Al(CH3)3Cl adsorbed on Al-terminated Al3Ti(110)
functional: rev-vdW-DF2
remark: this method missed its lab check
E_f (vs. Al(s), CH4(g), HCl(g), H2(g)): -0.09 eV

cyclo[CH(O)CH2CHCHCHCH2CH2CH] adsorbed on Cu(111)
functional: r2SCAN+rVV10//rev-vdW-DF2
remark: the same calculation in rev-vdW-DF2 missed its lab check
E_form (ref. H2O(g), CH4(g), H2(g)): 9.38 eV

N on O's site in amorphous In-Zn oxide (In:Zn = 1:5), at an O site originally bonded to Zn at 1.94 Å, Zn at 1.96 Å, Zn at 1.96 Å, Zn at 2.03 Å, Fermi level at the conduction band minimum, against ½N2 and ½O2
functional: r2SCAN
remark: a learned potential made the glass; not checked against measurements, and a related check on crystals missed; a single hole may be bound too weakly; one site in one model
charged-state formation energy (q = 0): 4.62 eV

CHOH on Ru(0001) in the presence of preadsorbed Cp (1.9 × 10¹⁴ cm⁻²), A = 1.59 nm²
functional: r2SCAN+rVV10//rev-vdW-DF2
remark: the same calculation in rev-vdW-DF2 missed its lab check on clean surfaces; an adsorbed state may be short-lived
E_form (ref. CH4(g), H2O(g), H2(g)): 1.26 eV

SiH3 on Si-terminated CoSi2(111) with 6.3 preadsorbed CH2CHCH2 per nm², A = 1.12 nm²
functional: optB88-vdW//rev-vdW-DF2
remark: the same calculation in rev-vdW-DF2 missed its lab check on clean surfaces; the surface itself rearranges; the layer rearranges into a higher form than its reference, and a lower one may exist; the search may have missed a lower arrangement of the layer
formation energy relative to SiH4(g) and H2(g): 0.19 eV
adsorption energy penalty vs. the clean surface (positive = weaker binding): 0.99 eV

CCCCC adsorbed on the Al/Rh termination of RhAl(110)
functional: optB88-vdW//rev-vdW-DF2
remark: the same calculation in rev-vdW-DF2 missed its lab check
formation energy relative to CH4(g) and H2(g): 9.83 eV

atomic C adsorbed on Al-terminated θ-CuAl2(001)
functional: RPBE//rev-vdW-DF2
remark: the same calculation in rev-vdW-DF2 missed its lab check
formation energy relative to CH4(g) and H2(g): 2.09 eV

SiBr3/MoSi2(10-11) (hexagonal phase, Si termination)
functional: r2SCAN+rVV10//rev-vdW-DF2
remark: the same calculation in rev-vdW-DF2 missed its lab check; the surface itself rearranges
E_form (ref. HBr(g), SiH4(g), H2(g)): -3.32 eV

SiH3 adsorbed on Mo(110) already carrying 10.7 Si adatoms per square nanometre, A = 1.12 nm²
functional: optB88-vdW//rev-vdW-DF2
remark: the same calculation in rev-vdW-DF2 missed its lab check on clean surfaces
formation energy relative to SiH4(g) and H2(g): -0.77 eV
adsorption energy penalty vs. the clean surface (positive = weaker binding): 1.18 eV

atomic O adsorbed on Co(0001)
functional: r2SCAN+rVV10//rev-vdW-DF2
remark: the same calculation in rev-vdW-DF2 missed its lab check
formation energy relative to H2O(g) and H2(g): -0.35 eV

CH3N(CH2)CH3 adsorbed on the Al/Sc termination of Al3Sc(111)
functional: optB88-vdW//rev-vdW-DF2
remark: the same calculation in rev-vdW-DF2 missed its lab check
E_form (ref. CH4(g), NH3(g), H2(g)): 1.96 eV

interstitial F in amorphous In-Ga-Zn oxide (In:Ga:Zn = 1:3:6), at a site where it rests at charge -1 as a fluoride ion, with F bonded to Ga at 1.95 Å, Zn at 2.21 Å, Zn at 2.33 Å, Fermi level at the conduction band minimum, against ½F2
functional: HSE06
remark: a learned potential made the glass; not checked against measurements; one site in one model
charged-state formation energy (q = -1): -3.47 eV